Computed values

Ru7Rh5 (P3m1), Fe substituting for Rh (site 4 of 5), 6.67% Fe
functional: r²SCAN
lattice constant a: 2.704 Å
lattice constant c: 25.69 Å
mean distance from the doped site to its 12 nearest neighbours: 2.680 Å
change in volume per atom: -0.226 %

GeAs2Te4 (R-3m), substitutional vanadium impurity at the germanium site, 1 out of 4
functional: LDA
net spin moment of the cell: 2.989 μB
largest spin moment on one atom: 2.551 μB

ordered LaIn0.5Ga0.5 (110) surface (Fm-3m), d_slab = 16.2 Å
functional: r²SCAN
mean distance to the nearest neighbour: 3.315 Å
distance between the film's outermost nuclei: 13.97 Å
shortest distance between two atoms: 3.301 Å

Li2ZnSi (F-43m)
functional: optPBE-vdW
remark: doubtful: the gap is so narrow that the bands may be inverted
mean electron mass: 0.43 m_e

SrPtAl2 (R-3m), (10-10) surface, 9.9 Å film
functional: SOGGA
computed band gap: 0.00 eV

AlZn3Cu4Ca2 (P-4m2), neutral copper-on-zinc antisite defect (CuZn) (5-fold site), 30-atom cell, chemical potentials of the pure elements
functional: HSE06
remark: doubtful: it includes the strain energy of another functional's geometry
defect formation energy: 0.28 eV

CuSr2Ge2, (010)-oriented film, thickness t ≈ 9 Å (ordered-cell indices), Na substitution at the outermost Sr sites
functional: r²SCAN
work function: 3.18 eV

Pt4Rh4Mo (100) surface (I4/mmm), d_slab = 8.2 Å
functional: HSE06
density of states within about 0.2 eV of the Fermi level: 0.819 states/eV per atom

AuGdBaSe3 (Cmcm)
functional: PBEsol
largest spin moment on one atom: 6.912 μB

CrInS3, neutral vacant sulfur site (VS) (next to 1 Cr and 2 In) in a sheet, 20 atoms per supercell
functional: r²SCAN
remark: doubtful
ionization energy: 6.16 eV

AlMoTi2C2 (P63mc), substitutional gallium impurity at the aluminum site (GaAl), 1 out of 8
functional: PBEsol
substitution energy: -0.08 eV

Ti5WMn4 (P4/mmm)
functional: PBEsol
computed band gap: 0.00 eV

MoSnSe4 (Cm), neutral vacant tin site (VSn), 36 atoms per supercell
functional: LDA
density of states within about 0.4 eV of the Fermi level: 0.515 states/eV per atom

AlCaSiN3 (P21), neutral vacant silicon site (VSi), 36-atom cell, chemical potentials of the pure elements
functional: SevenNet-0+D3(BJ) (machine-learned potential)
defect formation energy: 10.43 eV

Al2Pt8Rh (001) surface (C2/m), d_slab = 17.7 Å
functional: PBEsol
work function: 4.88 eV

AgBS2, (100)-oriented film, slab thickness of about 13 Å, surface indexed in the ordered cell
functional: HSE06
electron affinity: 3.99 eV

MgCe2Cu2 (P4/mbm), (100) surface, 7.7 Å film
functional: SevenNet-l3i5 (machine-learned potential)
surface energy: 0.79 J/m2

Au5Pd5Sc2 (C2/m), substitutional cadmium impurity at the gold site (CdAu) (next to 4 Au, 6 Pd and 2 Sc), 1 out of 15
functional: HSE12s
density of states within about 0.4 eV of the Fermi level: 0.252 states/eV per atom

CoRuTiGe (F-43m)
functional: PBEsol
net moment: 0.25 μB/atom

SnNbZr (001) surface (I4/mmm), d_slab = 15.4 Å
functional: rMS-RPBEl
work function: 3.39 eV

AlPd5Nb (P4/mmm), neutral aluminum interstitial (Al_i), 28 atoms per supercell
functional: r²SCAN
largest shift of a host atom: 0.072 Å

Ba2OHI (100) surface (C2/m), d_slab = 6.1 Å
functional: HISS
computed band gap: 4.40 eV

LaPtI (P-3m1), sheet, 1 layer
functional: r2SCAN+D3(BJ)
ionization energy: 5.36 eV

ScInN2 (P-4m2)
functional: r²SCAN
computed widest gap near the Fermi level: 1.625 eV
computed gap between filled and empty levels: 1.625 eV